compound & symmetry & theory & remark & result & experiment \\
\hline
KNaMoO4 & P1 & r2SCAN & - & mass per unit volume 3.24 g/cm3; E$_{coh}$ 4.95 eV atom⁻¹ & - \\
Heusler ScCu2In & Fm-3m & r2SCAN & - & bulk modulus 109 GPa & - \\
rhombohedral Tm$_3$Ni$_7$B$_2$ & R$\bar{3}$m & PBE & - & enthalpy of formation -0.5 eV atom⁻¹ & - \\
rhombohedral YCo & R$\bar{3}$m & r2SCAN & - & max. atomic moment 1.61 μ_B; μ_0M_s 0.00 T; absolute DOS spin polarization at E$_F$ 0.0 %; energetic preference for ferromagnetism over the lowest-lying alternative ordering -33 meV per magnetic atom & YCo (amorphous): saturation moment per atom = 0.3 μB (film, 4.2 K) \\
monoclinic Mn$_3$Ge$_2$ & C2/m & r2SCAN & - & mass per unit volume 6.31 g/cm3; signed distance to the hull of all other phases (positive above) 209 meV per atom; E$_{coh}$ 3.47 eV atom⁻¹; D(E$_F$) 0.50 per eV per atom & - \\
rhombohedral LuOCl & R$\bar{3}$m & r2SCAN+rVV10 & - & G 24 GPa; Young's modulus E 62 GPa & - \\
orthorhombic CsTlSrTe$_3$ & Cmcm & PBE & - & enthalpy of formation -0.9 eV atom⁻¹ & - \\
MnWI5 & Ama2 & r2SCAN+U & - & mass per unit volume 4.44 g/cm3 & - \\
tetragonal TlNbO$_3$ & I4$_1$md & r2SCAN & - & mass per unit volume 7.52 g/cm3; signed distance to the hull of all other phases (positive above) -33 meV per atom; E$_{coh}$ 5.73 eV atom⁻¹ & - \\
tetragonal LiTiO$_2$ & I4$_1$/a & r2SCAN+U & - & cell volume per atom 10 A^3/atom & - \\
monoclinic KBaCo$_2$O$_5$ & Cm & r2SCAN+U & - & cell volume per atom 16 A^3/atom & - \\
La4YS4Cl & C2/m & HSE06 & - & calculated bandgap 0.0 eV & - \\
cubic Li$_2$AgAl & F$\bar{4}$3m & r2SCAN & - & enthalpy of formation -0.2 eV atom⁻¹ & - \\
tetragonal Tl$_2$AgNiF$_5$ & P4/mmm & r2SCAN+U & - & frozen-geometry energy gain of ferromagnetic over antiparallel order -32.1 meV per magnetic atom; Δ(E$_{AFM}$ − E$_{FM}$) per +1% volumetric strain 1.12 meV per magnetic atom; excess volume ΔV/V of the FM configuration over the antiparallel configuration 0.19 %; moment magnitude with parallel spin alignment relative to that with antiparallel alignment 1.01; fraction of the energy advantage of antiparallel over parallel spins lost on a 1% increase in volume 3.5 %; E_↑↑ − E_↑↓ with the same cell and atomic positions for both spin configurations 32 meV per magnetic atom & - \\
FeOBr & Pmmn & r2SCAN+rVV10 & - & total magnetic moment per atom 0.0 μ_B/atom & - \\
tetragonal Ti$_5$PdSb$_2$ & I4/mcm & PBE & - & cell volume per atom 18 A^3/atom & - \\
chalcopyrite LiGaTe$_2$ & I$\bar{4}$2d & a fit to the RPA's screening (on r2SCAN's bands) & - & reciprocal screening length 1.11 Å⁻¹ & - \\
IrAu2Zn3 & Amm2 & r2SCAN & - & total magnetic moment per atom 0.0 μ_B/atom & - \\
tetragonal Li$_2$ZnO$_2$ & I$\bar{4}$2d & r2SCAN & - & calculated smallest direct gap 2.84 eV & - \\
orthorhombic Fe$_3$IrP$_2$ & Pmc2$_1$ & r2SCAN & - & total magnetic moment per atom 0.0 μ_B/atom & - \\
tetragonal SmTaO$_4$ & I4$_1$/amd & PBE & - & mass per unit volume 6.97 g/cm3; signed distance to the hull of all other phases (positive above) 81 meV per atom & SmTaO4 (C2/c): density = 8.55 g/cm³ (X-ray diffraction) \\
Cs2ZnCl2F2 & Pnma & r2SCAN+rVV10 & - & enthalpy of formation -2.4 eV atom⁻¹ & - \\
tetragonal BaYCu$_2$O$_5$ & P4/mmm & r2SCAN & - & enthalpy of formation -2.1 eV atom⁻¹ & - \\
orthorhombic Ag$_3$PO$_4$ & Cmc2$_1$ & LDA & - & calculated bandgap 0.1 eV & - \\
cubic K$_3$FeF$_6$ & Fm$\bar{3}$m & r2SCAN+U & the magnetic order is undecided & max. atomic moment 4.09 μ_B; μ_0M_s 0.00 T; energetic preference for ferromagnetism over the lowest-lying alternative ordering 0.0 meV per magnetic atom & - \\
orthorhombic BeCr$_3$O$_6$ & Pmn2$_1$ & r2SCAN+U & - & max. atomic moment 2.34 μ_B; μ_0M_s 1.00 T; energetic preference for ferromagnetism over the lowest-lying alternative ordering 24 meV per magnetic atom & - \\
orthorhombic MnTl$_2$Bi$_2$ & Ibam & r2SCAN & - & cell volume per atom 30 A^3/atom & - \\
monoclinic Lu$_2$TcO$_5$ & C2/m & r2SCAN & - & cell volume per atom 13 A^3/atom & - \\
cubic TcP$_2$O$_7$ & Pa$\bar{3}$ & HSE06 & - & calculated smallest direct gap 3.37 eV & - \\
VGa3 & I4/mmm & PBE & - & cell volume per atom 15 A^3/atom & - \\
tetragonal SmOI & P4/nmm & PBE & - & mass per unit volume 5.76 g/cm3; signed distance to the hull of all other phases (positive above) -153 meV per atom & - \\
tetragonal LiMnNiSi & P4/nmm & r2SCAN & - & mass per unit volume 5.30 g/cm3; signed distance to the hull of all other phases (positive above) 69 meV per atom; E$_{coh}$ 3.88 eV atom⁻¹; D(E$_F$) 0.40 per eV per atom & - \\